With r²SCAN, we obtain for MgZn4Se2Te3 in R3m (+1% uniaxial strain along [1-100]) a strain-induced change in total energy of 0.537 meV atom⁻¹ and a uniaxial stress σ (positive in tension) of 0.635 GPa. Calculations on Al2In2P3As in P-4m2 ([110] axis strained by +3%, remaining dimensions unchanged) with r²SCAN yield a strain-induced change in total energy of 7.371 meV atom⁻¹ and a uniaxial stress σ (positive in tension) of 3.306 GPa. With PET-OMat-S (machine-learned potential), we obtain for Mg3VO4 in P2/c (-1.2% biaxial strain in the (100) plane) a strain-induced change in total energy of 3.166 meV atom⁻¹ and a mean in-plane normal stress in the tension-positive convention of -4.244 GPa. With r²SCAN, we obtain for AlSc6N7 in Immm (under biaxial strain of -1.6% in the (001) plane) a strain-induced change in total energy of 9.146 meV atom⁻¹ and a mean in-plane normal stress in the tension-positive convention of -8.554 GPa. Calculations on zincblende HgTe (uniaxial strain ∥ [110]: -0.5%) with MS2 yield a strain-induced change in total energy of 0.096 meV atom⁻¹ and a uniaxial stress σ (positive in tension) of -0.171 GPa. Calculations on Sr2AlNbO6 in Fm-3m (-0.8% uniaxial strain along [110]) with PET-OMat-S (machine-learned potential) yield a strain-induced change in total energy of 0.621 meV atom⁻¹ and a uniaxial stress σ (positive in tension) of -2.057 GPa. With PET-OMAD-S+D3(BJ) (machine-learned potential), we obtain for Mg3STe2 in P-3m1 (under biaxial strain of +1% in the (10-10) plane) a strain-induced change in total energy of 1.487 meV atom⁻¹ and a mean in-plane normal stress in the tension-positive convention of 1.105 GPa. With PET-OMat-S (machine-learned potential), we obtain for YCa2S3 in P-3m1 ([0001] axis strained by +3%, remaining dimensions unchanged) a strain-induced change in total energy of 6.940 meV atom⁻¹ and a uniaxial stress σ (positive in tension) of 3.215 GPa. Calculations on Al3GaSbAs3 in R3m (uniaxial strain ∥ [1-100]: -3.6%) with GFN1-xTB (tight binding) yield a strain-induced change in total energy of 4.103 meV atom⁻¹ and a uniaxial stress σ (positive in tension) of -2.059 GPa. Calculations on cubic perovskite FeBaO3 (under biaxial strain of +1.2% in the (111) plane) with PET-OMat-S (machine-learned potential) yield a strain-induced change in total energy of 2.979 meV atom⁻¹ and a mean in-plane normal stress in the tension-positive convention of 2.965 GPa. Calculations on Ga6InP5As2 in R3m (uniaxial strain ∥ [11-20]: -0.75%) with PBEsol yield a strain-induced change in total energy of 0.457 meV atom⁻¹ and a uniaxial stress σ (positive in tension) of -0.911 GPa. Calculations on In5PAs4 in I-4m2 (under biaxial strain of -1.2% in the (001) plane) with PBEsol yield a strain-induced change in total energy of 1.921 meV atom⁻¹ and a mean in-plane normal stress in the tension-positive convention of -0.947 GPa. Calculations on Zr3Mg in I4/mmm (+1.5% (001) biaxial strain, out-of-plane dimension fixed) with PBEsol yield a strain-induced change in total energy of 5.919 meV atom⁻¹ and a mean in-plane normal stress in the tension-positive convention of 2.817 GPa. With PET-OMat-S (machine-learned potential), we obtain for beta-MnNi (uniaxial strain ∥ [001]: +1.5%) a strain-induced change in total energy of 0.386 meV atom⁻¹ and a uniaxial stress σ (positive in tension) of 0.605 GPa. With PET-MAD-S 1.6 (machine-learned potential), we obtain for C40 WSi2 ([11-20] axis strained by +1.6%, remaining dimensions unchanged) a strain-induced change in total energy of 4.473 meV atom⁻¹ and a uniaxial stress σ (positive in tension) of 6.567 GPa. With r²SCAN, we obtain for SnCdK2S4 in C2 ([010] axis strained by +1.6%, remaining dimensions unchanged) a strain-induced change in total energy of 0.459 meV atom⁻¹ and a uniaxial stress σ (positive in tension) of 0.318 GPa. Calculations on Li2AgPS4 in I-42m (+2.25% [100]/[001] shear strain) with PBEsol yield a strain-induced change in total energy of 0.454 meV atom⁻¹ and a shear stress τ of 0.336 GPa. Calculations on AgEuSeF in P4/nmm ([110] axis strained by +3%, remaining dimensions unchanged) with PET-OMat-S (machine-learned potential) yield a strain-induced change in total energy of 4.871 meV atom⁻¹ and a uniaxial stress σ (positive in tension) of 2.428 GPa. With PET-OMat-S+D3(BJ) (machine-learned potential), we obtain for InYO3 in Pnma (+1.6% (010) biaxial strain, out-of-plane dimension fixed) a strain-induced change in total energy of 7.917 meV atom⁻¹ and a mean in-plane normal stress in the tension-positive convention of 5.759 GPa. With SevenNet-l3i5 (machine-learned potential), we obtain for Ag3CuTi2 in P-6m2 (under biaxial strain of +0.75% in the (11-20) plane) a strain-induced change in total energy of 0.812 meV atom⁻¹ and a mean in-plane normal stress in the tension-positive convention of 1.039 GPa. Calculations on Zn2CdMgS4 in P-42m (under biaxial strain of +2% in the (001) plane) with mBEEF yield a strain-induced change in total energy of 7.372 meV atom⁻¹ and a mean in-plane normal stress in the tension-positive convention of 1.879 GPa. With PBEsol, we obtain for Ag2CdSiS4 in Pmn21 (+1.6% biaxial strain in the (010) plane) a strain-induced change in total energy of 2.771 meV atom⁻¹ and a mean in-plane normal stress in the tension-positive convention of 1.308 GPa. With r²SCAN, we obtain for stannite Cu2CdGeSe4 in I-42m (+1.6% uniaxial strain along [100]) a strain-induced change in total energy of 0.800 meV atom⁻¹ and a uniaxial stress σ (positive in tension) of 0.708 GPa. Calculations on Cu3La4Ge in Pmm2 (under biaxial strain of +0.8% in the (001) plane) with PET-MAD-S 1.6 (machine-learned potential) yield a strain-induced change in total energy of 0.684 meV atom⁻¹ and a mean in-plane normal stress in the tension-positive convention of 0.556 GPa. Calculations on InAl2P2As in I-4m2 (-2.4% uniaxial strain along [110]) with GFN1-xTB (tight binding) yield a strain-induced change in total energy of 2.251 meV atom⁻¹ and a uniaxial stress σ (positive in tension) of -1.280 GPa. With SevenNet-0 (machine-learned potential), we obtain for TlZnCsF4 in I4mm (uniaxial strain ∥ [001]: +3%) a strain-induced change in total energy of 1.216 meV atom⁻¹ and a uniaxial stress σ (positive in tension) of 0.643 GPa. Calculations on In5P4Sb in Cm ([100] axis strained by +3%, remaining dimensions unchanged) with PET-OMAD-S+D3(BJ) (machine-learned potential) yield a strain-induced change in total energy of 7.786 meV atom⁻¹ and a uniaxial stress σ (positive in tension) of 3.140 GPa. Calculations on LiBiS2 in R-3m (+1.5% biaxial strain in the (0001) plane, other dimensions held) with LDA yield a strain-induced change in total energy of 3.447 meV atom⁻¹ and a mean in-plane normal stress in the tension-positive convention of 1.957 GPa. With MACE-MPA-0 (machine-learned potential), we obtain for Ga2In2S5Se in C2 (uniaxial strain ∥ [100]: -1.5%) a strain-induced change in total energy of 0.954 meV atom⁻¹ and a uniaxial stress σ (positive in tension) of -0.962 GPa. With r²SCAN, we obtain for BeZn3Te4 in P-4m2 (-1.2% biaxial strain in the (100) plane) a strain-induced change in total energy of 2.624 meV atom⁻¹ and a mean in-plane normal stress in the tension-positive convention of -1.308 GPa. Calculations on ZrGeO4 in I41/a (-0.8% biaxial strain in the (100) plane) with LDA yield a strain-induced change in total energy of 1.813 meV atom⁻¹ and a mean in-plane normal stress in the tension-positive convention of -3.210 GPa. Calculations on IrLiSe2 in R-3m (under biaxial strain of +1.5% in the (11-20) plane) with r²SCAN yield a strain-induced change in total energy of 2.993 meV atom⁻¹ and a mean in-plane normal stress in the tension-positive convention of 1.683 GPa.